With GGA-PBEsol, we obtain for Pd3Pt3Ge8 (#10) (P2/m configuration, 0% heteroatomic pairs) a formation enthalpy of -0.37 eV/atom.

Calculations on AlTaSe4 (#10) with HSE06+D3(BJ) yield a density of states within about 0.2 eV of the Fermi energy of 0.086 states/eV per atom.

Calculations on La3Cu2Zn4 (#12) (under +3.6% shear between [100] and [010]) with r²SCAN yield a density of states within about 0.2 eV of the Fermi energy of 0.792 states/eV per atom, an energy relative to the unstrained structure of 1.540 meV atom⁻¹ and a τ of 0.623 GPa.

With TM, we obtain for Cs4CrSnBr12 (#166) (remark: doubtful: it includes the strain energy of another functional's geometry) a formation enthalpy of -1.47 eV/atom.

Calculations on ordered Na0.75Li0.25Se (#38) with HSE12s yield a V/N of 29.5 Å³ per atom.

Calculations on CoFe7B4 (#38) with SevenNet-0 (machine-learned potential) yield a V/N of 9.0 Å³ per atom.

With WC, we obtain for CoCu (#166) (at a pressure of 10 GPa) a computed electronic band gap of 0.00 eV.

With MACE-MPA-0 (machine-learned potential), we obtain for ordered In0.2Al0.8P0.8As0.2 (#82) (in the GaAl4P4As lattice) an elastic stiffness constant C44 of 57.15 GPa, a Poisson's ratio (Hill) of 0.337, a polycrystalline longitudinal elastic wave velocity v_l of 6.948 km/s, a transverse sound velocity v_t of the polycrystalline aggregate of 3.444 km/s and a Debye temperature from elastic constants of 415.8 K.

Calculations on Pt7Sn (#225) with GFN1-xTB (tight binding) yield an isotropic shear modulus μ (Hill approximation) of 16.83 GPa, a VRH Young's modulus of 49.15 GPa, an elastic stiffness constant C11 of 235.5 GPa, an elastic stiffness constant C12 of 189.6 GPa, an elastic stiffness constant C44 of 13.66 GPa and a Poisson's ratio (Hill) of 0.460.

Calculations on Pu4LuCo3 (#140) with r²SCAN (remark: doubtful) yield a transverse sound velocity v_t of the polycrystalline aggregate of 1.164 km/s and a Debye temperature from elastic constants of 142.3 K.

Calculations on Ru6CoAg (#200) with MACE-MPA-0 (machine-learned potential) yield a formation enthalpy of 0.59 eV/atom.

With r2SCAN+rVV10, we obtain for PtCu2Al4 (C2/m) a V/N of 13.9 Å³ per atom.

Calculations on Al7As4Sb3 (#146) (+2.4% uniaxial strain parallel to [0001]) with mTASK yield a computed smallest valence-to-conduction band gap at the same k-point of 2.957 eV.

Calculations on Y2FeC2 (#12) (ferromagnetic (100) sheets with alternating magnetization) with GGA-PBEsol yield a V/N of 15.1 Å³ per atom.

With r²SCAN, we obtain for AgCd2AlSe4 (#25) an E − E(I-42m ordering) of 62.10 meV atom⁻¹.

With optB88-vdW, we obtain for ZrPt2Se5Te (#8) (remark: doubtful: it includes the strain energy of another functional's geometry) a formation enthalpy of -0.60 eV/atom.